Calculated properties

| formula | symmetry | case | functional | remark | energy of H2's fragments side by side in RPBE [eV] |
|---|---|---|---|---|---|
| CuInS2 (copper indium disulfide) | Cm | (010) facet | RPBE | on (010), next to In and S | 0.19 |